DFT results

rev-vdW-DF2 run on POF3(ads) → PF3(ads) + O(ads) on the Mo(110) surface (remark: not checked against measurements) finished: energy of reaction with all species adsorbed separately = -1.27 eV
rev-vdW-DF2 run on surface step CH3C(CH)C(CH2)CH3* + O* → CH3C(C)C(CH2)CH3* + OH* on the (0001) face of ruthenium (remark: not checked against measurements) finished: energy of reaction with all species adsorbed separately = 0.40 eV
HSE06-D3(BJ)//r²SCAN+rVV10 run on Si(100)-2×1 with the dangling bond of every dimer atom saturated by one H, etch step F2(g) → F (on a further Si) + F (on the site's own Si), with the surface's Si-Si (the named bond) parted (the first reaction of F2 near the Si-Si back bond of (*O)(*Si)(*SiH)SiH; O inserted in one of its back bonds), supercell cross-section 1.18 nm² (remark: not checked against measurements) finished: E(product) − E(separated reactants) = -5.94 eV
r²SCAN+rVV10//rev-vdW-DF2 run on SiH2Cl(ads) → SiH2(ads) + Cl(ads) on the Ni(111) surface (remark: not checked against measurements) finished: energy of reaction with all species adsorbed separately = -0.41 eV
rev-vdW-DF2 run on reaction of adsorbed HI with adsorbed O to give adsorbed OH and adsorbed I on the Al-terminated (110) surface of Al3Ta (remark: not checked against measurements) finished: energy of reaction with all species adsorbed separately = -1.35 eV
r²SCAN+rVV10 run on amorphous MoO3 with 4.1 × 10¹⁴ OH/cm² (model of Mo native oxide), reaction O-H* + Mo(cht)(CO)3 → O-Mo(CO)3(cht·H)* (Mo(cht)(CO)3 = tricarbonyl(cycloheptatriene)molybdenum), simulation cell cross-section 1.46 nm² (remark: not checked against measurements; one patch of a glass that a learned potential made) finished: adsorbed-product state energy with respect to the isolated reactants (with annealing of the surface) = -1.20 eV
r²SCAN+rVV10 run on bare (111) face of copper, reaction [C4H4N]* + Hf(NMe2)4 → NMe2* + [C4H4N]Hf(NMe2)3* (Hf(NMe2)4 = tetrakis(dimethylamido)hafnium) at a full inhibitor layer of pyrrole (bound by pyrrole → C4H4N* + ½ H2; 4.0 per nm²), simulation cell cross-section 1.48 nm² (remark: not checked against measurements; a product has no bond to the surface, and might desorb) finished: ΔEr for forming the adsorbed products from the non-interacting reactants = -0.27 eV
optB88-vdW//rev-vdW-DF2 run on elementary step *RhI → *Rh + *I on Rh(111) (remark: this method puts whole depositions too far uphill) finished: energy of reaction with all species adsorbed separately = 0.03 eV
RPBE//r²SCAN+rVV10 run on β-Si3N4(0001) with 6.0 × 10¹⁴ NH2/cm² and 6.0 × 10¹⁴ NH/cm², etch step (*N)2HfF2 + HCl(g) → (*N)HfClF2 + *NH (HCl breaking the Hf-N back bond; once the site has reacted with 1 HF; Hf in place of the reacting Si atom; the site also has a dative bond to *NH; the site also has a dative bond to *NH2), supercell cross-section 1.50 nm² (remark: not checked against measurements; other bonds change too) finished: ΔE_rxn (separated reactants → product, best site found) = -0.95 eV
HSE06-D3(BJ)//r²SCAN+rVV10 with a ωB97M-V cluster correction run on 2×1-reconstructed Si0.5Ge0.5(100) surface, one Cl per dimer atom, etch step (*Si)SiCl3 + HCl(g) → *SiH + SiCl4(g) (HCl breaking the last Si-Si back bond; once the site has reacted with 2 Cl2), 1.22 nm^2 surface supercell (remark: not checked against measurements; includes the strain of a crowded layer; one random arrangement of the alloy; other bonds change too) finished: ΔE (separated reactants → separated products) = -2.66 eV, E(adsorbed products) − E(separated reactants) = -3.02 eV, E_des of the gaseous product = 0.36 eV
optB88-vdW//rev-vdW-DF2 run on transfer of one oxygen atom from adsorbed MoOBr2 to the Mo/N-terminated β-Mo2N(001) surface to leave adsorbed MoBr2 (remark: this method puts whole depositions too far uphill) finished: energy of reaction with all species adsorbed separately = 0.15 eV
optB88-vdW//rev-vdW-DF2 run on the reaction cyclo[CCH2CHCHCHCHCHCH]* → cyclo[CCH2CCHCHCHCHCH]* + H* on Si-terminated PtSi(011) (axes b < a < c) (remark: not checked against measurements) finished: energy of reaction with all species adsorbed separately = 0.35 eV
rev-vdW-DF2 run on surface step Ir(CH3C(O)CC(CH3)O)(C2H4)2* → Ir(C2H4)2* + CH3C(O)CC(CH3)O* on the Ir(211) surface (remark: this method puts whole depositions too far uphill) finished: energy of reaction with all species adsorbed separately = -0.95 eV
r²SCAN+rVV10 run on Cu2O(100) model of the Cu native oxide, with 5.6 bridging OH sites per nm², reaction O-H* + Ru(EtCp)(NC4H4) → O-Ru(NC4H4)* + EtCpH (Ru(EtCp)(NC4H4) = (ethylcyclopentadienyl)(pyrrolyl)ruthenium), simulation cell cross-section 1.43 nm² (remark: not checked against measurements) finished: ΔEr for forming the adsorbed products from the non-interacting reactants = 0.32 eV, reaction energy between isolated reactants and isolated products = 1.15 eV, by-product desorption energy = 0.83 eV
optB88-vdW//rev-vdW-DF2 run on Al(CH3)2Cl2* → Al(CH3)Cl2* + CH3* on Al-terminated RuAl(100) (remark: this method puts whole depositions too far uphill) finished: energy of reaction with all species adsorbed separately = -0.29 eV
rev-vdW-DF2 run on Al(CH3)F(ads) → Al(CH3)(ads) + F(ads) on the W(110) surface (remark: this method puts whole depositions too far uphill) finished: energy of reaction with all species adsorbed separately = 0.21 eV